First-principles data

| formula | functional | result |
|---|---|---|
| Bi migration along Si³⁺–O–Si⁴⁺ in model C of the Si(110)/SiO2 interface (across site 5, Si–O–Si bond angle 132°) | r²SCAN (CP2K, relaxed, force limit: 0.015) | energy difference for the hop (final minus initial) 0.05 eV |
| germanium diffusion via O–Si⁴⁺–O around site 28 in SiO2/Si(110) interface model D (∠Si–O–Si = 158° and 135°) | HSE06 (VASP, on a learned potential's structure) | energy difference for the hop (final minus initial) -0.850 eV |
| C migration along O–Hf–NH (Hf substituting for Si⁴⁺ and NH for O) at the Si(110)/SiO2 interface (model A, site 10, Si–O–Si angles 131° and 138°) | HSE06 | energy difference for the hop (final minus initial) -1.97 eV |
| Si jump along O–Si(IV)–O around site 32 (120° and 133° Si–O–Si angles) in +1.5%-strained a-SiO2 (structural model E) | r²SCAN (VASP, relaxed, cutoff ev: 650, force limit: 0.015) | energy difference for the hop (final minus initial) 0.540 eV |
| Si moving around site 19 by the CH2-Si⁴⁺-O route (one O replaced by CH2, 145° and 144° Si-O-Si bridges) in model B of the SiO2-on-Si(001) interface | HSE06 | energy difference for the hop (final minus initial) 1.94 eV |
| Si²⁺ → Si³⁺ → O hop of B in Si(110)/SiO2 interface model E (net charge +1, entry 42, Si–Si = 2.34 Å, Si–O–Si = 141°) | r²SCAN (VASP, relaxed, arrangements: 3, mesh: 3) | energy difference for the hop (final minus initial) -0.260 eV |
| H hopping along O-Si⁴⁺-O at a Si(001)/SiO2 interface, model A (around 12: Si-O-Si 136° and 139°) with charge +1 | HSE06 | energy difference for the hop (final minus initial) 0.520 eV |
| Si⁰→Si³⁺→O jump of fluorine in Si(111)/SiO2 interface model A with net charge -1 (entry 45: Si-Si distance 2.36 Å, Si-O-Si angle 141°) | HSE06 (VASP, on relaxed structures, arrangements: 3) | energy difference for the hop (final minus initial) -1.51 eV |
| S hopping along Si¹⁺-O-Si²⁺ at a Si(001)/SiO2 interface, model A (across 13: Si-O-Si 141°) | HSE06 (CP2K, on relaxed structures, auxiliary basis: admm-tz2p) | energy difference for the hop (final minus initial) 0.370 eV |
| B hopping along Si⁰-Si³⁺-S(for O) at a Si(110)/SiO2 interface, model A (entry 1: Si-Si 2.33 Å, Si-O-Si 125°) at -3.0% strain with charge +1 | r²SCAN (VASP, on a learned potential's structure) | energy difference for the hop (final minus initial) 0.03 eV |
| Te diffusion via the O–Si⁴⁺–(AlH)_O pathway at the SiO2/Si(001) interface (model B, site 30, ∠Si–O–Si = 153°, 157°) | r²SCAN (VASP, relaxed, force limit: 0.015) | energy difference for the hop (final minus initial) -2.10 eV |
| S hopping along Si⁴⁺-O-Al(for Si⁴⁺) in amorphous SiO2, model A (across 3: Si-O-Si 123°) at -2.1% strain with charge -1 | HSE06 (VASP, on a learned potential's structure) | energy difference for the hop (final minus initial) 0.210 eV |
| single Se hop via Si⁰-Si²⁺-O (Si(001)/SiO2 interface, model A, entry #30, r(Si-Si) = 2.39 Å, θ(Si-O-Si) = 141°) | r²SCAN (VASP, relaxed, cutoff ev: 600, mesh: 4, spin orbit: False) | energy difference for the hop (final minus initial) 0.940 eV |
| Sb migration along Si³⁺–O–Si⁴⁺ in model C of the Si(110)/SiO2 interface (across site 5, Si–O–Si bond angle 132°) | HSE06 (CP2K, on relaxed structures) | energy difference for the hop (final minus initial) 0.100 eV |
| elementary Pb diffusion step along Si(+1)–O–Si(+4) at crossing 28 (150° Si–O–Si angle) of the model A Si(110)–SiO2 boundary | HSE06 (CP2K, on relaxed structures, arrangements: 3, auxiliary basis: admm-tz2p, cutoff ry: 1400, force limit: 0.025) | energy difference for the hop (final minus initial) 0.910 eV |
| Cs hopping along NH(for O)-Si⁴⁺-O in amorphous SiO2, model A (around 116: Si-O-Si 154° and 141°) | HSE06 (VASP, on a learned potential's structure, cutoff ev: 600, fock grid: Normal, mesh: 2) | energy difference for the hop (final minus initial) 1.32 eV |
| B hopping along Si³⁺-Si³⁺-Se(for O) at a thick Si(001)/SiO2 interface, model G (entry 3: Si-Si 2.28 Å, Si-O-Si 126°) | r²SCAN (VASP, relaxed, arrangements: 6, force limit: 0.02, spin orbit: False) | energy difference for the hop (final minus initial) 0.850 eV |
| phosphorus jump along O–Si(IV)–CH2, with the CH2 group replacing oxygen, at the interface between Si(111) and SiO2 (site 36 of model A, Si–O–Si angles of 159° and 132°) | HSE06 | energy difference for the hop (final minus initial) 0.06 eV; Em 2.90 eV |
| O migration along CH2–Si⁴⁺–CH2 (each CH2 substituting for O) at the Si(001)/SiO2 interface under +7.0% strain (model A, around site 10, Si–O–Si angles 134° and 118°) | r²SCAN (VASP, relaxed, arrangements: 3) | energy difference for the hop (final minus initial) -0.440 eV |
| As hopping along O-Si⁴⁺-O in amorphous SiO2, model D (around 128: Si-O-Si 150° and 133°) | HSE06 | energy difference for the hop (final minus initial) -1.73 eV |
| oxygen diffusion along O–Si⁴⁺–O around site 12 in model B of the Si(001)/SiO2 interface (Si–O–Si bond angles of 138° and 133°) at an applied strain of +2.0% | r²SCAN (VASP, on a learned potential's structure, repeats: 2x2x1) | energy difference for the hop (final minus initial) -0.470 eV |
| Pt migration along the O-Si⁴⁺-O pathway at the Si(110)/SiO2 interface under -0.1% strain (model G, around site 18, Si-O-Si angles 137° and 153°) | PET-MAD (a learned potential) | energy difference for the hop (final minus initial) 1.34 eV |
| B hopping along Si⁰-Ge(for Si²⁺)-O at a Si(001)/SiO2 interface, model A (entry 32: Si-Si 2.36 Å, Si-O-Si 142°) at -5.0% strain | r²SCAN (VASP, relaxed, arrangements: 3, mesh: 4, spin orbit: False) | energy difference for the hop (final minus initial) -0.640 eV |
| B hopping along Si³⁺-NH(for O)-Si⁴⁺ at a Si(110)/SiO2 interface, model E (across 2: Si-O-Si 121°) with charge +1 | HSE06 (CP2K, on relaxed structures, arrangements: 3, mesh: 1, relaxer: hse06) | energy difference for the hop (final minus initial) -0.230 eV |